{"formula": "Fe3CoPtNi", "sg": "Amm2", "case": "(010) surface, 7.4 Å film", "xc": "MACE-MPA-0 (machine-learned potential)", "surface energy per unit area [J m-2]": 2.20}
{"formula": "PdAu3", "sg": "C2/m", "case": "(100) surface, 9.4 Å film", "xc": "DFT-PBE", "surface energy per unit area [J m-2]": 0.91}
{"formula": "(001)-oriented trirutile-type MgTa₂O₆ surface", "case": "13.8 Å slab", "xc": "CHGNet 0.3.0 (machine-learned potential)", "surface energy per unit area [J m-2]": 1.59}
{"formula": "(010)-oriented FeCoB₂ surface", "sg": "Amm2, #38", "case": "5.7 Å slab", "xc": "MACE-MPA-0 (machine-learned potential)", "surface energy per unit area [J m-2]": 2.56}
{"formula": "(010)-oriented TiTaAl₆ surface", "sg": "C2/m, #12", "case": "7.6 Å slab", "xc": "MACE-MPA-0 (machine-learned potential)", "surface energy per unit area [J m-2]": 1.90}
{"formula": "(001)-oriented TaW₂ surface", "sg": "Fmmm, #69", "case": "13.5 Å slab", "xc": "DFT-r2SCAN", "remark": "doubtful: it includes the strain energy of another functional's geometry", "surface energy per unit area [J m-2]": 3.50}
{"formula": "(110)-oriented BaMnAu₂ surface", "sg": "P4/mmm, #123", "case": "9.7 Å slab", "xc": "RPBE", "remark": "doubtful: it includes the strain energy of another functional's geometry", "surface energy per unit area [J m-2]": 0.15}
{"formula": "(001)-oriented face-centered cubic Ru surface", "case": "5.6 Å slab", "xc": "DFT-PBE", "surface energy per unit area [J m-2]": 3.12}
{"formula": "(101)-oriented Li₂PdH₄ surface", "sg": "I4/mmm, #139", "case": "14.7 Å slab", "xc": "DFT-PBEsol", "remark": "doubtful: it includes the strain energy of another functional's geometry", "surface energy per unit area [J m-2]": 0.26}
{"formula": "Fe3Al", "sg": "Fm-3m", "case": "(110) surface, 6.0 Å film", "xc": "DFT-r2SCAN", "remark": "doubtful: it includes the strain energy of another functional's geometry", "surface energy per unit area [J m-2]": 2.13}
{"formula": "(112̄0)-oriented Au₃AgIn surface", "sg": "P3m1, #156", "case": "6.9 Å slab", "xc": "DFT-PBE", "surface energy per unit area [J m-2]": 0.65}
{"formula": "(112̄0)-oriented NiAl surface", "sg": "R3̄m, #166", "case": "4.1 Å slab", "xc": "DFT (LDA)", "remark": "doubtful: it includes the strain energy of another functional's geometry", "surface energy per unit area [J m-2]": 2.18}
{"formula": "(010)-oriented PtPdGe₂ surface", "sg": "Pmc2₁, #26", "case": "18.4 Å slab", "xc": "PET-OMat-S (machine-learned potential)", "surface energy per unit area [J m-2]": 1.34}
{"formula": "(010)-oriented Fe₃Co surface", "sg": "Cmmm, #65", "case": "4.0 Å slab", "xc": "MACE-MPA-0 (machine-learned potential)", "surface energy per unit area [J m-2]": 2.27}
{"formula": "(110)-oriented zircon-type CaCrO₄ surface", "case": "5.2 Å slab", "xc": "DFT-PBE", "remark": "doubtful", "surface energy per unit area [J m-2]": 0.38}
{"formula": "ScGaO3", "sg": "C2/m", "case": "(001) surface, 11.7 Å film", "xc": "DFT (LDA)", "remark": "doubtful: it includes the strain energy of another functional's geometry", "surface energy per unit area [J m-2]": 1.74}
{"formula": "(010)-oriented AlGa₂As₃ surface", "sg": "Cmc2₁, #36", "case": "6.9 Å slab", "xc": "PET-MAD-S 1.6+D3(BJ) (machine-learned potential)", "surface energy per unit area [J m-2]": 0.78}
{"formula": "(010)-oriented InSn surface", "sg": "C2/m, #12", "case": "6.8 Å slab", "xc": "DFT-PBE", "remark": "doubtful: it includes the strain energy of another functional's geometry", "surface energy per unit area [J m-2]": 0.29}
{"formula": "CuAl7", "sg": "R-3m", "case": "(11-20) surface, 7.1 Å film", "xc": "PET-OMAD-S (machine-learned potential)", "surface energy per unit area [J m-2]": 1.14}
{"formula": "(001)-oriented FeB-type YNi surface", "case": "8.2 Å slab", "xc": "PET-OMat-S (machine-learned potential)", "surface energy per unit area [J m-2]": 1.17}
{"formula": "(110)-oriented Li₂AuGa surface", "sg": "F4̄3m, #216", "case": "8.7 Å slab", "xc": "DFT-PBEsol", "surface energy per unit area [J m-2]": 0.91}
{"formula": "(112̄0)-oriented WC-type VN surface", "case": "6.9 Å slab", "xc": "DFT-PBE", "surface energy per unit area [J m-2]": 3.20}
{"formula": "(100)-oriented Mg₃Zn₂O₅ surface", "sg": "C2/m, #12", "case": "8.7 Å slab", "xc": "PBE+D3", "remark": "doubtful: it includes the strain energy of another functional's geometry", "surface energy per unit area [J m-2]": 2.93}
{"formula": "(111)-oriented L12 Fe₃Pt surface", "sg": "Pm3̄m, #221", "case": "4.3 Å slab", "xc": "DFT-PBEsol", "remark": "doubtful: it includes the strain energy of another functional's geometry", "surface energy per unit area [J m-2]": 2.27}